Calculated properties

Formula	Case	Functional	Remark	Result
porous OSG (SiCOH) network of composition Si27C18O45H54 with three Si atoms for every two methyl groups	reaction Si-O + H2O → Si-OH + H-O of one molecule with one Si-O bond, transition structure for one 1.63 Å bond taken as typical, between an attacked Si with 3 O and 1 C nearest neighbours and a leaving O with 2 Si at 134° to the bond	r²SCAN+rVV10	the glass is a bond-switching model	Bader effective charge of the Si being attacked 3.14 e; partial charge (Bader) on the leaving O -1.56 e; atoms-in-molecules (AIM) net charge of the molecule's oxygen -1.39 e; transferred-H Bader charge 0.68 e
a-SiCN:H (39 at.% H, Si36N22C28H54)	reaction Si-C + HCl → Si-Cl + H-C of one molecule with one Si-C bond, at one 1.89 Å bond picked for a low transition state and for a low product, with the attacked Si bonded to 1 H, 1 N and 2 C, and the leaving C to 1 H and 3 Si at angles of 90°, 110° and 146° to the bond, before the molecule comes	r²SCAN+rVV10	the glass is a bond-switching model	Bader effective charge of the Si being attacked 2.83 e; partial charge (Bader) on the leaving C -2.11 e